Simulation summary

| formula | space group | case | functional | remark | volume [A^3/atom] |
|---|---|---|---|---|---|
| Y2OsPt3Si4 | P-4m2 | - | r2SCAN | - | 16.9 |
| Mg<sub>2</sub>ZnAl | P4mm, no. 99 | - | r2SCAN | - | 18.4 |
| BaCdTiSe<sub>4</sub> | P2<sub>1</sub>/m, no. 11 | -1% equibiaxial strain in (100) | MACE-MPA-0 (machine-learned potential) | doubtful: it relaxed to a cell whose proportions differ from the given one's by over 8% | 31.9 |
| NbVIr10 | C2/m | - | PET-MAD-S 1.6 (machine-learned potential) | - | 14.4 |
| B20 CrGe | P2<sub>1</sub>3, no. 198 | uniaxial strain ε = +1.5% along [111] | PBEsol | - | 13.1 |
| NaSrSb | P6<sub>3</sub>/mmc, no. 194 | - | HSE12 | - | 31.7 |
| ZnTiCl6 | Fm-3m | - | PBEsol+U | - | 26.1 |
| BaSrIn<sub>4</sub>O<sub>8</sub> | Pm, no. 6 | at 12 GPa | PBEsol | - | 13.9 |